We ran PBE on the (111) facet of Pd (8.9 Å film) and found that its N(E) within ~0.2 eV of EF is 2.369 states/eV per atom.
We ran r2SCAN on the (110) facet of TiNbSi4 (F222) (8.3 Å film) and found that its N(E) within ~0.2 eV of EF is 0.476 states/eV per atom.
When the (110) facet of MgLuLi2 (Fm-3m) (7.5 Å film) is calculated with PBE, the N(E) within ~0.2 eV of EF is 1.146 states/eV per atom.
When the (100) facet of SbSe3 (P4/mmm) (8.7 Å film) is calculated with PBEsol, the N(E) within ~0.2 eV of EF is 0.458 states/eV per atom.
We ran PBEsol on the (11-20) facet of CuInO2 (P3m1) (5.2 Å film) and found that its N(E) within ~0.2 eV of EF is 0.601 states/eV per atom.
When the (10-10) surface of PtCuSn2 (P-3m1) (14.2 Å film) is calculated with PBEsol, the N(E) within ~0.2 eV of EF is 0.404 states/eV per atom.
When C49 TiSi2 (Cmcm) is calculated with r2SCAN+rVV10, the N(E) within ~0.2 eV of EF is 0.245 states/eV per atom.
We ran PBE on the (010) facet of PdNiGeSi (P21/m) (3.4 Å film) and found that its N(E) within ~0.2 eV of EF is 0.474 states/eV per atom.
When CrTe (Fm-3m) is calculated with r2SCAN+rVV10, the N(E) within ~0.2 eV of EF is 0.372 states/eV per atom, the average vF is 7.781 10⁵ m/s, the spin polarisation of the electronic states near the Fermi level is 100 % and the largest single-site spin moment (m_max) is 3.949 Bohr magnetons. In the lab, CrTe (NiAs type, P63/mmc) shows an ordered moment of 2.45 μB (for Cr).
When the (0001) facet of D019 WCo3 (P63/mmc) (8.2 Å film) is calculated with PBE, the N(E) within ~0.2 eV of EF is 0.939 states/eV per atom, the spin polarisation of the electronic states near the Fermi level is -51.30 % and the largest single-site spin moment (m_max) is 0.663 Bohr magnetons.
When AgCuNiSn (F-43m) is calculated with LDA, the N(E) within ~0.2 eV of EF is 0.412 states/eV per atom and the average vF is 8.074 10⁵ m/s.
We ran PBE on the (001) surface of Ta2VC3 (Immm) (14.0 Å film) and found that its N(E) within ~0.2 eV of EF is 0.594 states/eV per atom.